Calculated properties

formula  space group  case  functional  remark  result
amorphous Ti35Al15N50 with one Ti atom replaced by La  -  site average  r2SCAN  a learned potential made the glass  La Bader charge 1.67 e; Bader region volume of the La atom 18.5 Å^3; atomic magnetic moment of La 0 μB; shortest La–X distance (X = any atom) 2.31 Å
RhSi  No. 62  La-on-Rh substitution (LaRh)  r2SCAN  -  net Bader charge of lanthanum 1.39 e; La magnetic moment 0 μB; defect relaxation volume 21.1 Å^3; d_min(La-Rh) 2.64 Å; d_min(La-Si) 2.87 Å
MoSi2  I4/mmm  La on Mo's site  r2SCAN  -  net Bader charge of lanthanum 0.87 e; La magnetic moment 0 μB; defect relaxation volume 23.0 Å^3; d_min(La-Si) 2.75 Å; d_min(La-Mo) 3.16 Å
hexagonal La2O3  -  Hf-O pair (Hf_La–O_i), net charge +1, on the oxygen lattice site with 6 O–La bonds of 2.73 Å  r2SCAN  -  ⟨q_Bader⟩ over 2 La atoms at 3.1 Å from the defect centre 2.12 e; net Bader charge of one oxygen atom located 3.1 Å from the centre of the defect -1.36 e; net Bader charge of one lanthanum atom located 3.4 Å from the centre of the defect 2.11 e; net Bader charge of one oxygen atom located 3.5 Å from the centre of the defect -1.36 e; net Bader charge of one oxygen atom located 3.6 Å from the centre of the defect -1.42 e; net Bader charge of one lanthanum atom located 3.7 Å from the centre of the defect 2.11 e